Simulation summary

intermetallic FePd₂Au₂ [I4/mmm] / r²SCAN / EFG tensor eigenvalue V_zz for Fe 1.07 ×10²¹ V/m² / quadrupole asymmetry parameter for iron 0.00 / EFG tensor eigenvalue V_zz for Pd -0.93 ×10²¹ V/m² / quadrupole asymmetry parameter for palladium 0.00 / magnitude of the Pd quadrupole coupling constant 14.9 MHz / highest Pd NQR frequency 4.46 MHz
Sr₅Bi₂OS [P4/mmm] / r2SCAN+rVV10 / EFG tensor eigenvalue V_zz for Bi 2.13 ×10²¹ V/m² / quadrupole asymmetry parameter for bismuth 0.00 / magnitude of the Bi quadrupole coupling constant 21.7 MHz / highest Bi NQR frequency 3.62 MHz / EFG tensor eigenvalue V_zz for O 4.68 ×10²¹ V/m² / quadrupole asymmetry parameter for oxygen 0.00
Na₂UTe₂O₁₀ [C2/m] / r²SCAN / EFG tensor eigenvalue V_zz for Na -0.83 ×10²¹ V/m² / quadrupole asymmetry parameter for sodium 0.44 / magnitude of the Na quadrupole coupling constant 2.07 MHz / highest Na NQR frequency 1.07 MHz / EFG tensor eigenvalue V_zz for U 86.6 ×10²¹ V/m² / quadrupole asymmetry parameter for uranium 0.94
C₁₂H₁₆ClCuN₄O₅ [P1̄] / r2SCAN+rVV10 / EFG tensor eigenvalue V_zz for Cu 6.64 ×10²¹ V/m² / quadrupole asymmetry parameter for copper 0.29 / magnitude of the Cu quadrupole coupling constant 35.3 MHz / highest Cu NQR frequency 17.9 MHz / EFG tensor eigenvalue V_zz for Cl 0.94 ×10²¹ V/m² / quadrupole asymmetry parameter for chlorine 0.87
ScIn₂F₆ (scandium indium fluoride) [P1̄] / r²SCAN / EFG tensor eigenvalue V_zz for Sc 2.56 ×10²¹ V/m² / quadrupole asymmetry parameter for scandium 0.64 / magnitude of the Sc quadrupole coupling constant 13.6 MHz / highest Sc NQR frequency 2.79 MHz / EFG tensor eigenvalue V_zz for In -13.9 ×10²¹ V/m² / quadrupole asymmetry parameter for indium 0.53
RbTlAgCl₆ (rubidium thallium silver chloride) [C2] / r2SCAN+rVV10 / EFG tensor eigenvalue V_zz for Ag -8.56 ×10²¹ V/m² / quadrupole asymmetry parameter for silver 0.05
intermetallic ZrRh₄Zn₂In [P4/mmm] / r²SCAN / EFG tensor eigenvalue V_zz for Zr 0.65 ×10²¹ V/m² / quadrupole asymmetry parameter for zirconium 0.00 / magnitude of the Zr quadrupole coupling constant 2.75 MHz / highest Zr NQR frequency 0.825 MHz / EFG tensor eigenvalue V_zz for Rh -3.06 ×10²¹ V/m² / quadrupole asymmetry parameter for rhodium 0.58
intermetallic Sr₂Rh₂Sn₃ [C2/m] / r²SCAN / EFG tensor eigenvalue V_zz for Sr -7.86 ×10²¹ V/m² / quadrupole asymmetry parameter for strontium 0.36 / magnitude of the Sr quadrupole coupling constant 58.0 MHz / highest Sr NQR frequency 9.56 MHz / EFG tensor eigenvalue V_zz for Rh 3.37 ×10²¹ V/m² / quadrupole asymmetry parameter for rhodium 0.56
intermetallic ScZr₂Ti [Pmmn] / r²SCAN / EFG tensor eigenvalue V_zz for Sc -2.34 ×10²¹ V/m² / quadrupole asymmetry parameter for scandium 0.49 / magnitude of the Sc quadrupole coupling constant 12.5 MHz / highest Sc NQR frequency 2.60 MHz / EFG tensor eigenvalue V_zz for Ti -1.48 ×10²¹ V/m² / quadrupole asymmetry parameter for titanium 0.03
Ca₂NiRuSi₂ (calcium nickel ruthenium silicide) [P4̄m2] / r²SCAN / EFG tensor eigenvalue V_zz for Si -1.37 ×10²¹ V/m² / quadrupole asymmetry parameter for silicon 0.63
LiTlSnTe₂ (lithium thallium tin telluride) [C2/m] / r2SCAN+rVV10 / EFG tensor eigenvalue V_zz for Sn -8.19 ×10²¹ V/m² / quadrupole asymmetry parameter for tin 0.24
CsYBeF6 [P21/m] / r²SCAN / EFG tensor eigenvalue V_zz for Cs 2.23 ×10²¹ V/m² / quadrupole asymmetry parameter for cesium 0.29 / magnitude of the Cs quadrupole coupling constant 0.185 MHz / highest Cs NQR frequency 0.039 MHz / EFG tensor eigenvalue V_zz for Y -3.72 ×10²¹ V/m² / quadrupole asymmetry parameter for yttrium 0.86
intermetallic BaAu₁₀Al₂ [Fmmm] / r²SCAN / EFG tensor eigenvalue V_zz for Ba 3.62 ×10²¹ V/m² / quadrupole asymmetry parameter for barium 0.40 / magnitude of the Ba quadrupole coupling constant 20.6 MHz / highest Ba NQR frequency 10.6 MHz / EFG tensor eigenvalue V_zz for Al -0.42 ×10²¹ V/m² / quadrupole asymmetry parameter for aluminum 0.45
ZrGeF₆ [P2/c] / r2SCAN+rVV10 / EFG tensor eigenvalue V_zz for Zr -4.25 ×10²¹ V/m² / quadrupole asymmetry parameter for zirconium 0.69 / magnitude of the Zr quadrupole coupling constant 18.1 MHz / highest Zr NQR frequency 5.03 MHz / EFG tensor eigenvalue V_zz for Ge -13.1 ×10²¹ V/m² / quadrupole asymmetry parameter for germanium 0.50
BiGa(SeO₃)₃ [P2₁2₁2₁] / r²SCAN / EFG tensor eigenvalue V_zz for Bi -27.9 ×10²¹ V/m² / quadrupole asymmetry parameter for bismuth 0.39 / magnitude of the Bi quadrupole coupling constant 285 MHz / highest Bi NQR frequency 46.9 MHz / EFG tensor eigenvalue V_zz for Ga -4.02 ×10²¹ V/m² / quadrupole asymmetry parameter for gallium 0.12
Na₂YReN₄ (sodium yttrium rhenium nitride) [I2₁2₁2₁] / r²SCAN / EFG tensor eigenvalue V_zz for Y -8.68 ×10²¹ V/m² / quadrupole asymmetry parameter for yttrium 0.19 / EFG tensor eigenvalue V_zz for Re -36.2 ×10²¹ V/m² / quadrupole asymmetry parameter for rhenium 0.08 / magnitude of the Re quadrupole coupling constant 1697 MHz / highest Re NQR frequency 508 MHz